When an In atom (bonded to 5 O at 2.09 to 2.25 Å) in amorphous oxide of In and Zn in the atomic ratio 2:1 (defect-free, quenched sample 8) is calculated with LAK on r²SCAN geometries (remark: such values missed their lab check, which had only other elements; a learned potential made the glass; the sign means little, as η is near 1), the quadrupole coupling constant C_Q of ¹¹⁵In is -217 MHz.